When the band of the symmetric C-H stretch of CH3 bonded to N (one mode per cell) at the reacting site before the step O-Hf(NEtMe)(OH)2* + H2O → O-Hf(OH)3* + HNEtMe (earlier: Hf(NEtMe)4 binds at O-H and loses NEtMe as HNEtMe, then H2O replaces the grafted group's NEtMe with OH, releasing HNEtMe (twice)) on OH-terminated α-cristobalite SiO$_2$(101) with 4.9 single Si-OH groups per nm² (1.6 nm² cell) is calculated with DFT-PBEsol (remark: not checked against measurements; rough, from few k-points), the in-plane IR intensity per cell (x + y) is 53 km/mol. When an O atom (bonded to 1 In and 2 Ga at 1.83 to 2.10 Å) in amorphous phase of In-Ga-Zn-O with 2:3:1 cation stoichiometry (defect-free, quenched sample 3) is calculated with r2SCAN with semicore states (remark: such values missed their lab check; a learned potential made the glass), the ¹⁷O NMR quadrupolar coupling parameter C_Q is 4.80 MHz.